Calculated properties

compound  space group  system  functional  remark  result
MgZnSe2  P-4m2  W on Mg's site, an ordered alloy, in the growth that favours it most, with chemical potentials relative to the elements of 0 eV for W and -2.03 eV for Mg  r2SCAN+rVV10 with HSE06 band edges  the defect may not keep this charge in a larger cell; an unsure finite-size correction; not checked against measurements  defect formation energy ΔH<sub>D</sub>,q (q = +4, E<sub>F</sub> = E<sub>V</sub>) 0.51 eV
bromellite (BeO)  -  strontium replacing beryllium, at the chemical-potential limit giving the lowest formation energy, Δμ(Sr) = -0.1 eV, Δμ(Be) = -0.05 eV (elemental references)  r2SCAN with HSE06 band edges + a polaron self-interaction correction  not converged with the cell's size; not checked against measurements  defect formation energy ΔH<sub>D</sub>,q (q = +1, E<sub>F</sub> = E<sub>V</sub>) 4.21 eV
ZrHfO<sub>4</sub>  P2<sub>1</sub>, No. 4  manganese replacing hafnium, ordered alloy, elemental reference states for all atomic chemical potentials  HSE  a hybrid suits this metal reservoir poorly; not checked against measurements  defect formation energy ΔH<sub>D</sub>,q (q = -2, E<sub>F</sub> = E<sub>V</sub>) 11.19 eV